1. monoclinic MnSb₄Se₇ in C2/m, arsenic substitutional on selenium (next to 1 Mn and 3 Sb), 1 in 21: PBEsol+DMFT (remark: not the ground state) largest screened d-shell local moment in the paramagnetic phase 4.744 Bohr magnetons, maximum instantaneous local moment of a d shell 4.772 Bohr magnetons
2. Cr3GaTiSe8 in R3m, neutral Ti-on-Cr antisite, 26-atom cell: PBEsol+DMFT largest screened d-shell local moment in the paramagnetic phase 3.197 Bohr magnetons, maximum instantaneous local moment of a d shell 3.415 Bohr magnetons
3. cubic ZnNiPd₂ in Fm3̄m, neutral nickel-on-palladium antisite, 32-atom cell: PBEsol+DMFT largest screened d-shell local moment in the paramagnetic phase 0.832 Bohr magnetons, maximum instantaneous local moment of a d shell 1.025 Bohr magnetons
4. rhombohedral RhInSr₃O₆ in R3̄c: PBEsol+DMFT largest screened d-shell local moment in the paramagnetic phase 0.000 Bohr magnetons, maximum instantaneous local moment of a d shell 1.017 Bohr magnetons